compound, case, functional, remark, result
α-cristobalite SiO2(101) with 4.9 single silanols per nm², "gain peak (mostly the Si-H stretch of SiH2 bonded to N and O) in the infrared difference spectrum (after less before, reacting groups only, field normal to the surface, 20 cm-1 line width) of the step O-SiMe3* + SiH2(NEt2)2 → O-SiH2(NEt2)* + SiMe3(NEt2) (earlier: SiMe3(NMe2) binds at O-H and loses NMe2 as HNMe2), 1.6 nm² cell", r2SCAN+rVV10, not checked against measurements; the product may have lower forms, increase in infrared intensity per cell (equivalent single line of the same height) 20 km/mol
bare Ru(0001), "band of the symmetric C-H stretch of CH3 bonded to three Ru (one mode per cell) at the reacting site after the step OMe* → O* + CH3* (earlier: OMe is adsorbed alone), 1.0 nm² cell", rev-vdW-DF2, the product may have lower forms, avg. bond length (stretching bonds) 1.125 angstrom